DFT results

crystal, space group, case, functional, remark, highest optical phonon frequency at Γ [1/cm]
Sr3PbSe4, P4/mmm, (001)-plane biaxial strain: +0.5%, DFT (PBEsol), without LO-TO splitting, 157
PbMg5Se6, C2/m, -, r2SCAN meta-GGA, without LO-TO splitting, 291
Rh5Zn, P4/mmm, -, DFT (PBEsol), without LO-TO splitting, 245
NbAu, P4/mmm, -, HISS, without LO-TO splitting, 179
LaIn2Al, P4/mmm, -, r2SCAN meta-GGA, without LO-TO splitting, 199
Al5As3Sb2, R3m, lattice parameters set to Ga5As3Sb2 values, PET-MAD-S 1.6+D3(BJ) (machine-learned potential), without LO-TO splitting, 382
AgSn2, Fm-3m, +1.6% biaxial (111) strain at constant perpendicular cell length, DFT (PBEsol), without LO-TO splitting, 114
Ta6C5, C2/m, (001)-plane biaxial strain: -1%, SevenNet-l3i5 (machine-learned potential), without LO-TO splitting, 643
PtTe2, P-3m1, +0.75% shear deformation between [1-100] and [11-20], DFT (PBEsol), without LO-TO splitting, 171
In6AsP2Sb3, C2/m, -, r2SCAN meta-GGA, without LO-TO splitting, 225
TiVGe, I4/mmm, uniaxial strain ε = +0.5% along [100], MACE-MPA-0 (machine-learned potential), without LO-TO splitting, 273
cubic antiperovskite Ca3GeO, -, at 2 gigapascals, SOGGA11, without LO-TO splitting, 324